Calculated properties

1. Cd2ZnTe3 (Cmc21): DFT (PBEsol) harmonic average of the effective mass of holes over crystal directions 0.183 m_0, Hill shear modulus 16.07 GPa, polycrystalline Young's modulus (Hill) 42.94 GPa, Poisson's ratio from the Hill-averaged bulk and shear moduli 0.336, isotropic aggregate V_P 3.340 km s⁻¹
2. monoclinic GeSnSSe (Cm, monoclinic): DFT (r2SCAN) (remark: doubtful: it relaxed to a cell whose proportions differ from the given one's by over 8%) harmonic average of the effective mass of holes over crystal directions 0.745 m_0, Hill shear modulus 13.73 GPa, polycrystalline Young's modulus (Hill) 33.88 GPa, Poisson's ratio from the Hill-averaged bulk and shear moduli 0.234, isotropic aggregate V_P 2.840 km s⁻¹
3. monoclinic Li₂Ga₂Se₃Te (C2, monoclinic), under biaxial strain of -2% in the (010) plane: DFT (r2SCAN) lattice parameter a 12.24 Å, unit-cell edge length b 6.063 Å, cell parameter along the c axis 5.942 Å, volumetric mass density 4.404 g/cm³, average nearest-neighbour interatomic distance 2.461 Å, minimum first-shell distance around Li 2.523 Å
4. hexagonal TaWCN (P6̄m2, hexagonal): SevenNet-0 (machine-learned potential) cell volume per atom 11.0 Å^3/atom
5. monoclinic Zr₄Fe₂Pt₂Bi₃Sb (C2, monoclinic): DFT (PBEsol) computed E_g^dir 1.147 eV
6. SrCaY2Au4Zn4 (C2/m): SG4 average DOS within approximately ±0.4 eV of the Fermi level 0.624 states/eV per atom
7. orthorhombic Al₃Ga₂N₄P (Imm2, orthorhombic): DFT (r2SCAN) maximum phonon frequency at Γ (simulation cell) 749.5 1/cm, mixing enthalpy with respect to Imm2 Al₅N₄P and Imm2 Ga₅N₄P -9.169 meV atom⁻¹
8. CaZn3SeTe3 (R3m): DFT (r2SCAN) harmonic average of the effective mass of holes over crystal directions 0.386 m_0
9. cubic Sr-Pd-Cu compound SrPdCu₄ (F4̄3m, cubic): DFT (r2SCAN) computed band gap E_g 0.00 eV
10. Lu2TeSeH2 (P-6m2), 2 + 2 superlattice: HISS computed band gap E_g 2.38 eV
11. tetragonal Hf₃ZrCN₃ (P4/mmm, tetragonal): r2SCAN+D3(BJ)-ATM+SOC cell volume per atom 11.9 Å^3/atom
12. silicon-III, under 4.5 GPa: SCC-DFTB (tight binding) computed band gap E_g 0.00 eV; vs expt.: Si (BC8, Ia-3) at ambient pressure: band gap = 0.03 eV (direct)
13. Si4Ge3C (Cm): DFT (r2SCAN) Ge–neighbour distance averaged over the 4 closest atoms 2.347 Å, C–neighbour distance averaged over the 4 closest atoms 2.059 Å
14. tetragonal CaPdNiP₂ (calcium palladium nickel phosphide) (I4̄m2, tetragonal): PET-OMat-S (machine-learned potential) (remark: without LO-TO splitting) highest-frequency Γ mode without LO–TO splitting 380 1/cm
15. tetragonal Rh-Pd-Zn compound RhPd₃Zn₄ (P4/mmm, tetragonal): hybrid DFT (HSE06) enthalpy of formation -0.72 eV atom⁻¹
16. tetragonal Ti-Au-Zn compound TiAu₂Zn (P4/mmm, tetragonal), same cell size and shape as ScAu₂Zn: OFR2 computed band gap E_g 0.00 eV
17. tetragonal W-Nb compound WNb (P4₂/mmc, tetragonal): DFT (r2SCAN) resistivity ρ at 300 K 55.5 μΩ-cm
18. orthorhombic Hf₃NbN₄ (hafnium niobium nitride) (Pmm2, orthorhombic): DFT (PBEsol) average DOS within approximately ±0.2 eV of the Fermi level 0.589 states/eV per atom, Hill shear modulus 164.3 GPa, polycrystalline Young's modulus (Hill) 410.1 GPa, Poisson's ratio from the Hill-averaged bulk and shear moduli 0.248, isotropic aggregate V_P 6.282 km s⁻¹, aggregate shear-wave velocity V_S 3.636 km s⁻¹
19. monoclinic CH₅NO₂ (Pc, monoclinic): BEEF-vdW cell volume per atom 9.5 Å^3/atom
20. CaPbTe2 (R-3m): DFT (LDA) harmonic average of the effective mass of holes over crystal directions 0.223 m_0, Hill shear modulus 25.78 GPa, polycrystalline Young's modulus (Hill) 65.24 GPa, C11 77.25 GPa, C12 23.19 GPa
21. Pb3Si5 (R3m): DFT (PBEsol) (remark: without LO-TO splitting) highest-frequency Γ mode without LO–TO splitting 435 1/cm
22. tetragonal Li₂InGaSe₄ (lithium indium gallium selenide) (I4̄, tetragonal), uniaxial [001] strain of +2%: DFT (PBEsol) cell volume per atom 24.5 Å^3/atom
23. LiLu2AuO2Te2 (P-4m2): MACE-MPA-0 (machine-learned potential) C44 7.54 GPa, Poisson's ratio from the Hill-averaged bulk and shear moduli 0.355, isotropic aggregate V_P 3.081 km s⁻¹, aggregate shear-wave velocity V_S 1.462 km s⁻¹, elastic-constant Debye temperature T_D 182.1 K
24. tetragonal Mn-Cu-Al compound MnCuAl (P4/nmm, tetragonal): DFT (PBEsol) C33 195.2 GPa, C44 148.3 GPa, Poisson's ratio from the Hill-averaged bulk and shear moduli 0.285, isotropic aggregate V_P 6.570 km s⁻¹, aggregate shear-wave velocity V_S 3.603 km s⁻¹, elastic-constant Debye temperature T_D 527.3 K